Nb3Al3C (Fd-3m) by DFT (r2SCAN) => heat of formation -0.5 eV/atom
Ba2Sc2Te5 (Pnma) by DFT (r2SCAN) => heat of formation -1.7 eV/atom
Y$_2$AgGa (P2$_1$/m) by DFT (r2SCAN) => heat of formation -0.5 eV/atom
NaAl(CO$_3$)$_2$ (R$\bar{3}$) by hybrid DFT (HSE06) => heat of formation -2.0 eV/atom